According to RPBE, a single Ru adatom at a B step (with a triangular microfacet) of Ru(0001), with Bi in every third edge site (remark: the same calculation in r2SCAN+rVV10 missed its lab check on barriers; the adatom is metastable, as it's lower once it enters or rearranges the surface; it may sink or react before it hops; functionals disagree on its spin; the added element's arrangement is assumed) has an Ed on the upper terrace (hop mechanism) of 0.786 eV, a migration barrier along the step bottom, by hopping of 0.777 eV, an Ea for step descent by hopping (initial state at the upper step edge) of 0.748 eV, an ESB for a descending hop (descent transition state relative to terrace transition state) of 0.402 eV, an interlayer diffusion barrier by the exchange (push-out) mechanism, from the upper step edge of 0.554 eV and an ES barrier for descent by exchange, E_saddle(step) − E_saddle(terrace) of 0.208 eV. According to ωB97M-V//ωB97X-D3(BJ), the gas-phase dissociation TaCl3(OH)⁺ → TaCl2(OH)⁺ + Cl (remark: not checked against measurements) has an energy of dissociation at 0 K of 4.68 eV. At the r2SCAN-D4//ωB97X-D3(BJ) level, electron-impact ion-pair formation from gas-phase SnH3(NH2) giving SnH2(NH2)⁺ and H⁻ (remark: not checked against measurements) shows a thermochemical reaction threshold ΔE(0 K) of 9.29 eV. At the rev-vdW-DF2 on r2SCAN+rVV10 geometries level, lone Y adatom on a suspended h-BN sheet, one layer thick, with a tetravacancy of one N and its three neighbours, its 6 edge atoms replaced by O (remark: the same calculation in r2SCAN+rVV10 missed its lab check) shows a maximum binding energy over all sites, relative to the free atom (positive = bound) of 2.03 eV, a penetration transition-state energy vs. free atom of -1.74 eV, an energy relative to an adatom on the pristine sheet at its deepest site of -1.46 eV and an energy of the penetration transition state referenced to the adatom on the pristine sheet of -1.17 eV. At the r2SCAN level, a Mo interstitial defect (Mo(i)) in Pb2ZrTiO6 (R3m, rhombohedral) (remark: the spin is unsure; a lower state may be missing) shows an unpaired-electron count n_unp at a net charge of 0 of 2 and an unpaired-electron count n_unp at a net charge of -1 of 1. According to r2SCAN+rVV10, SiH2Cl2 adsorbed on bare rutile SnO2(110) (coverage 0.78 per nm², intact) (remark: at best metastable, as a reacted form is lower in r2SCAN+rVV10) has a substrate deformation energy E_def,sub of 0.08 eV, an adsorbate preparation energy of 0.06 eV, an interaction energy of the deformed adsorbate and surface of -1.29 eV, a change in nonlocal dispersion energy on adsorption of -0.40 eV, a change in vibrational zero-point energy (ZPE) due to adsorption of 0.02 eV and a top harmonic vibrational wavenumber of the adsorbate of 2356 1/cm. At the rev-vdW-DF2 level, CH3N(C)CH2(a) → CH3NC(a) + CH2(a) on the iridium (111) surface (remark: the barrier may be too low, as DFT didn't follow the whole path) shows a dTS(N-C), breaking bond of 2.42 angstrom, a modulus of the imaginary harmonic frequency of the transition structure on a rigid slab of 72 1/cm, a Q_ads^TS (Bader, net) of -0.37 e and a ΔE_ZPE‡ for the forward reaction of -0.13 eV. According to rev-vdW-DF2 on r2SCAN+rVV10 geometries, one V atom on free-standing monolayer h-BN with a 21.8° tilt boundary of pentagons and heptagons, with B-B bonds (remark: not checked against measurements; assumes that the spin changes freely) has a top-to-bottom penetration barrier (Eb) from the as-landed adsorbed state of 1.67 eV and a through-layer migration barrier for an atom landing on the lower face, relative to its landing site of 1.45 eV.